According to r²SCAN+rVV10, the (11$\bar{2}$2) surface of palladium bismuth selenide Pd$_{2}$BiSe [P$\bar{6}$m2, no. 187] has a work function of 4.60 eV.
At the r2SCAN meta-GGA level, the (11$\bar{2}$0) surface of Mg-V-Ru compound MgV$_{2}$Ru$_{3}$ [P$\bar{3}$m1, no. 164] shows a work function of 4.57 eV.
At the r2SCAN meta-GGA level, the (102) surface of iron cobalt silicide Fe$_{4}$CoSi [P4/mmm, no. 123] shows a work function of 4.41 eV.
According to r2SCAN meta-GGA, the (01$\bar{1}$5) surface of zirconium tantalum carbide ZrTa$_{2}$C$_{2}$ [R$\bar{3}$m, no. 166] has a work function of 4.08 eV.